## tetragonal LaBiAl$_2$O$_6$ (lanthanum bismuth aluminum oxide) [No. 125]
r2SCAN+rVV10 results
remark: doubtful: it includes the strain energy of another functional's geometry
total energy with respect to the I-42m-ordered phase: 4.354 meV per atom